BiInS2 (space group P2/c)
functional: SCAN
density of states N(E) averaged over approximately EF ± 0.2 eV: 0.130 states/eV per atom

ZnHf4C2S (space group P-6m2)
functional: HISS
density of states N(E) averaged over approximately EF ± 0.2 eV: 0.315 states/eV per atom

Ti2Zr4N3 (space group Cm)
functional: LAK
density of states N(E) averaged over approximately EF ± 0.2 eV: 0.483 states/eV per atom

PtRuMoW (space group Pmmm), on the lattice of NbMoRuPt
functional: r2SCAN+SOC
density of states N(E) averaged over approximately EF ± 0.2 eV: 0.546 states/eV per atom
average electron speed at the Fermi level: 5.780 10⁵ m/s

Zr2TiSi2 (space group P4/mbm), on the lattice of TiTa2Si2
functional: DFT-r2SCAN
density of states N(E) averaged over approximately EF ± 0.2 eV: 0.834 states/eV per atom

GaNi2Ti3 (space group P4/mmm), on the lattice of Sc3Ni2Ga
functional: BEEF-vdW
density of states N(E) averaged over approximately EF ± 0.2 eV: 1.242 states/eV per atom
near-EF spin polarization: 12.44 %
largest local spin magnetic moment μ_spin: 0.612 μB

SrMgIn2Zn2 (space group P-3m1), on the lattice of SrMgAg2Zn2
functional: optB88-vdW
density of states N(E) averaged over approximately EF ± 0.2 eV: 0.378 states/eV per atom

YLaMg4 (space group F-43m), -4.5% biaxial strain in the (110) plane
functional: DFT-HSE06
density of states N(E) averaged over approximately EF ± 0.2 eV: 0.748 states/eV per atom
total energy per atom referenced to zero strain: 29.59 meV per atom
average of the two in-plane principal stresses (tension taken as positive): -3.939 GPa

Zr2PdSb3 (space group P-4m2)
functional: vdW-DF3-opt2
density of states N(E) averaged over approximately EF ± 0.2 eV: 0.536 states/eV per atom

AuRh (space group I41/amd)
functional: DFT-PBEsol
density of states N(E) averaged over approximately EF ± 0.2 eV: 1.295 states/eV per atom
average electron speed at the Fermi level: 2.822 10⁵ m/s
near-EF spin polarization: -3.64 %
largest local spin magnetic moment μ_spin: 0.754 μB

WHf2 (space group C2/m)
functional: DFT-PBEsol
density of states N(E) averaged over approximately EF ± 0.2 eV: 1.228 states/eV per atom
shear modulus (VRH average): 60.04 GPa
E_Hill: 158.2 GPa
Hill-averaged Poisson ratio: 0.317
longitudinal sound speed in the polycrystalline material: 3.799 km s⁻¹
transverse elastic wave velocity in the polycrystal: 1.965 km s⁻¹

ordered RhCd0.5Hg1.5 (space group Cmmm), +3% uniaxial strain along [010]
functional: DFT-HSE06
density of states N(E) averaged over approximately EF ± 0.2 eV: 0.268 states/eV per atom
total energy per atom referenced to zero strain: 4.594 meV per atom
uniaxial stress σ (positive in tension): 2.693 GPa

Pd3Al (space group Pm-3m)
functional: DFT-r2SCAN
density of states N(E) averaged over approximately EF ± 0.2 eV: 0.739 states/eV per atom
average electron speed at the Fermi level: 3.716 10⁵ m/s

Rh2RuTi (space group P4/mmm)
functional: DFT-PBEsol
density of states N(E) averaged over approximately EF ± 0.2 eV: 1.061 states/eV per atom
average electron speed at the Fermi level: 3.978 10⁵ m/s
shear modulus (VRH average): 133.6 GPa
E_Hill: 343.1 GPa
second-order elastic constant C11: 366.0 GPa
second-order elastic constant C12: 229.5 GPa

RhPtNiAl3 (space group P3m1), -4.5% biaxial strain in the (0001) plane, other dimensions held
functional: DFT-r2SCAN
density of states N(E) averaged over approximately EF ± 0.2 eV: 0.458 states/eV per atom
Drude ħω_p (rms average over x, y and z): 6.494 eV
in-plane Drude plasma frequency: 6.444 eV
c-axis Drude plasma frequency: 6.592 eV
ρ0λ averaged over transport directions: 8.608 10⁻¹⁶ Ω m²
resistivity–mean free path product in the basal plane: 8.843 10⁻¹⁶ Ω m²

TiNb2Mn3 (space group P4/mmm), -0.5% uniaxial strain along [100]
functional: DFT-r2SCAN
density of states N(E) averaged over approximately EF ± 0.2 eV: 0.528 states/eV per atom
near-EF spin polarization: -47.06 %
largest local spin magnetic moment μ_spin: 0.496 μB
total energy per atom referenced to zero strain: 0.408 meV per atom
uniaxial stress σ (positive in tension): -1.787 GPa

Al3Mo4Ti (space group I4/mmm)
functional: DFT-HSE06
density of states N(E) averaged over approximately EF ± 0.2 eV: 0.426 states/eV per atom

La2IrRh (space group Fm-3m)
functional: DFT-HSE06
density of states N(E) averaged over approximately EF ± 0.2 eV: 0.404 states/eV per atom

B3AlNSb3 (space group R3m)
functional: vdW-DF-cx
density of states N(E) averaged over approximately EF ± 0.2 eV: 0.268 states/eV per atom

AlW (space group P-6m2), on the lattice of TiAl
functional: SG4
density of states N(E) averaged over approximately EF ± 0.2 eV: 0.631 states/eV per atom
average electron speed at the Fermi level: 6.116 10⁵ m/s

AgCuBa2N (space group P4/mmm)
functional: DFT-PBEsol
density of states N(E) averaged over approximately EF ± 0.2 eV: 0.563 states/eV per atom
shear modulus (VRH average): 25.75 GPa
E_Hill: 66.61 GPa
second-order elastic constant C11: 95.08 GPa
second-order elastic constant C12: 25.92 GPa
second-order elastic constant C13: 24.88 GPa

Zn2CuRu (space group P4/mmm)
functional: vdW-DF3-opt1
density of states N(E) averaged over approximately EF ± 0.2 eV: 0.393 states/eV per atom
average electron speed at the Fermi level: 4.677 10⁵ m/s

CuNiY2C (space group P4/mmm)
functional: DFT (LDA)
density of states N(E) averaged over approximately EF ± 0.2 eV: 0.599 states/eV per atom

V2BaKO6 (space group Fm-3m)
functional: DFT-r2SCAN
density of states N(E) averaged over approximately EF ± 0.2 eV: 0.227 states/eV per atom